crystal  symmetry  method  remark  result
Sb4Se3  R-3m, No. 166  HSE06 with spin–orbit coupling  -  σc/τ (undoped, 300 K) 5.7 ×10¹⁸ per Ω m s; σc/τ (undoped, 600 K) 5.2 ×10¹⁸ per Ω m s; σc/τ (undoped, 900 K) 6.0 ×10¹⁸ per Ω m s
tellurantimony (antimony telluride)  -  HSE06 with spin–orbit coupling  -  σc/τ (undoped, 600 K) 0.30 ×10¹⁸ per Ω m s; σc/τ (undoped, 900 K) 1.2 ×10¹⁸ per Ω m s
SnAg2F6  P4_2/mnm, No. 136  r2SCAN with spin–orbit coupling  The undoped crystal's own electrons and holes change the coefficient by 10 μV/K or more up to 10¹⁸ per cm³ at 900 K, and the second set's often at heavier doping and lower temperature too. Those values hang on the gap, and on giving electrons and holes the same relaxation time. r2SCAN usually makes a gap too narrow. HSE06 gives these bands a gap of 3.17 eV; The holes are so heavy that they may hop rather than move in bands, which the calculation assumes  σaa/τ at zero doping and T = 900 K 0.00070 ×10¹⁸ per Ω m s; σc/τ (undoped, 900 K) 0.00069 ×10¹⁸ per Ω m s
Bi2Sr4S  Cmce, No. 64  r2SCAN with spin–orbit coupling  The undoped crystal's own electrons and holes change the coefficient by 10 μV/K or more up to 10¹⁸ per cm³ at 900 K, and the second set's often at heavier doping and lower temperature too. Those values hang on the gap, and on giving electrons and holes the same relaxation time. r2SCAN usually makes a gap too narrow. HSE06 gives these bands a gap of 0.62 eV  intrinsic electrical conductivity divided by the relaxation time at 300 K 2.6e-06 ×10¹⁸ per Ω m s
perovskite strontium tantalum oxynitride  -  HSE06 with spin–orbit coupling  -  σaa/τ at zero doping and T = 900 K 3.1e-05 ×10¹⁸ per Ω m s; σc/τ (undoped, 900 K) 0.00017 ×10¹⁸ per Ω m s
AsTeSe2  P1  HSE06 with spin–orbit coupling  -  intrinsic electrical conductivity divided by the relaxation time at 600 K 1.2e-05 ×10¹⁸ per Ω m s
TiCa4N4  P-1, No. 2  r2SCAN with spin–orbit coupling  -  intrinsic σ/τ along the most conductive axis at 900 K 7e-05 ×10¹⁸ per Ω m s; second-highest principal conductivity over scattering time at 900 K without doping 4.8e-05 ×10¹⁸ per Ω m s; undoped electrical conductivity normalised by relaxation time τ (third principal axis, 900 K) 3e-05 ×10¹⁸ per Ω m s
antifluorite magnesium plumbide  -  HSE06 with spin–orbit coupling  -  intrinsic electrical conductivity divided by the relaxation time at 300 K 22 ×10¹⁸ per Ω m s; intrinsic electrical conductivity divided by the relaxation time at 600 K 27 ×10¹⁸ per Ω m s; intrinsic electrical conductivity divided by the relaxation time at 900 K 34 ×10¹⁸ per Ω m s
NbKS2  P6_3/mmc, No. 194  HSE06 with spin–orbit coupling  -  σaa/τ at zero doping and T = 600 K 3.4e-05 ×10¹⁸ per Ω m s; σc/τ (undoped, 600 K) 3.2e-05 ×10¹⁸ per Ω m s
B6C  R-3m  HSE06 with spin–orbit coupling  -  σaa/τ at zero doping and T = 300 K 0.57 ×10¹⁸ per Ω m s; σaa/τ at zero doping and T = 600 K 5.0 ×10¹⁸ per Ω m s; σaa/τ at zero doping and T = 900 K 12 ×10¹⁸ per Ω m s; σc/τ (undoped, 300 K) 0.30 ×10¹⁸ per Ω m s; σc/τ (undoped, 600 K) 2.6 ×10¹⁸ per Ω m s; σc/τ (undoped, 900 K) 6.1 ×10¹⁸ per Ω m s
Bi2Sb2Te3Se3  R3m, No. 160  HSE06 with spin–orbit coupling  -  intrinsic electrical conductivity divided by the relaxation time at 600 K 1.1 ×10¹⁸ per Ω m s; intrinsic electrical conductivity divided by the relaxation time at 900 K 2.4 ×10¹⁸ per Ω m s
RuSbAs  Pmn2_1, No. 31  HSE06 with spin–orbit coupling  -  intrinsic electrical conductivity divided by the relaxation time at 300 K 1.8e-06 ×10¹⁸ per Ω m s; intrinsic electrical conductivity divided by the relaxation time at 600 K 0.0073 ×10¹⁸ per Ω m s; intrinsic electrical conductivity divided by the relaxation time at 900 K 0.16 ×10¹⁸ per Ω m s
Cd4HgTe5  R3m, No. 160  HSE06 with spin–orbit coupling  -  σc/τ (undoped, 600 K) 0.0014 ×10¹⁸ per Ω m s; σc/τ (undoped, 900 K) 0.027 ×10¹⁸ per Ω m s
perovskite CaZrS3  Pnma  HSE06 with spin–orbit coupling  -  σaa/τ at zero doping and T = 900 K 2.9e-05 ×10¹⁸ per Ω m s; conductivity-to-relaxation-time ratio (undoped, b direction, 900 K) 3.9e-05 ×10¹⁸ per Ω m s; σc/τ (undoped, 900 K) 2.4e-05 ×10¹⁸ per Ω m s
MgBaAsF  P4/nmm, No. 129  r2SCAN with spin–orbit coupling  -  σaa/τ at zero doping and T = 900 K 7.9e-05 ×10¹⁸ per Ω m s; σc/τ (undoped, 900 K) 2.4e-05 ×10¹⁸ per Ω m s
As2SeS2  P2_1/c, No. 14  r2SCAN with spin–orbit coupling  The undoped crystal's own electrons and holes change the coefficient by 10 μV/K or more up to 10¹⁸ per cm³ at 900 K, and the second set's often at heavier doping and lower temperature too. Those values hang on the gap, and on giving electrons and holes the same relaxation time. r2SCAN usually makes a gap too narrow. HSE06 gives these bands a gap of 1.80 eV  intrinsic σ/τ along the most conductive axis at 600 K 4.4e-05 ×10¹⁸ per Ω m s; intrinsic σ/τ along the most conductive axis at 900 K 0.0050 ×10¹⁸ per Ω m s; undoped electrical conductivity normalised by relaxation time τ (third principal axis, 600 K) 1.7e-05 ×10¹⁸ per Ω m s